First-principles data

| crystal | space group | case | theory | result |
|---|---|---|---|---|
| BaRh$_2$In | R$\bar{3}$m, No. 166 | - | HSE06 | DOS within ~0.2 eV of E$_F$ 0.606 states/eV per atom; average Fermi velocity 4.599 10⁵ m/s |
| Nb$_4$GaGe | P4/mcc, No. 124 | (101) surface, 6.0 Å film | r²SCAN | DOS within ~0.2 eV of E$_F$ 0.776 states/eV per atom |